DFT (r2SCAN) predicts that Fe₄Ir (#87) has a net magnetization of 2.4 μB per atom.

DFT (r2SCAN) gives NaZnGe (#44) a net magnetization of 0.0 μB per atom.

r²SCAN+rVV10 predicts that BaAs2S4 (P21/c) has a net magnetization of 0.0 μB per atom.

hybrid DFT (HSE06) gives AgZn₃InS₅ (#1) a net magnetization of 0.0 μB per atom.

DFT (r2SCAN) gives Th₃Ni₃Sn₄ (#220) a net magnetization of 0.0 μB per atom.

DFT (r2SCAN) predicts that Ni₂₇GaSi₂₆ (#221) has a net magnetization of 0.0 μB per atom.

DFT (r2SCAN) gives LaPrS₃ (#62) (remark: 4f moments left out) a net magnetization of 0.0 μB per atom.

r²SCAN+rVV10 predicts that Ra₃Y₄O₉ (#148) has a net magnetization of 0.0 μB per atom.